First-principles data

- BeTe (F4̄3m), (100) facet, 19.8 Å slab, with a stepped cut in a cell of 5.66 × 5.66 Å: DFT-r2SCAN (remark: the clean faces are a reconstruction, which may need heat to form; may depend on the slab's thickness; may be a surface state) depth of the highest filled level below the vacuum level 5.37 eV
- Ge DB backed by three Ge atoms near the Ge(001)/SiO₂ interface, 1.1 Å into the Ge from interface 2, total charge 0, reaction: Ge-H → bare Ge + H in a nearby bond: HISS (remark: one path at one site in one model; not checked against measurements) forward barrier 2.29 eV